Computed values

Task: estimate the rev-vdW-DF2 result for the band of the antisymmetric Si-Cl stretch of Cl bonded to Si (mixed with the skeletal bend at Si bonded to three Cl and O; 2 modes per cell) at the reacting site after the step Hf-O-H* + SiCl4 → Hf-O-SiCl3* + HCl (earlier: HfCl4 binds at O-H and loses Cl as HCl, then H2O replaces the grafted group's Cl with OH, releasing HCl (three times)) on (101) surface of α-cristobalite SiO2 with 4.9 Q³ silanols/nm² (1.6 nm² cell) (remark: the product may have lower forms).
Answer: mean length of the stretching bonds 2.046 Å